1. monoclinic Al3GaP4 in P21: a fit to the RPA's screening (on r2SCAN's bands) inverse range of the screening 1.22 Å⁻¹
2. rutile GeO2: a fit to the RPA's screening (on r2SCAN's bands) inverse range of the screening 1.52 Å⁻¹
3. tetragonal LiBF4 in I41/a: a fit to the RPA's screening (on r2SCAN's bands) inverse range of the screening 1.52 Å⁻¹
4. hexagonal K3P in P63/mmc: a fit to the RPA's screening (on r2SCAN's bands) inverse range of the screening 1.04 Å⁻¹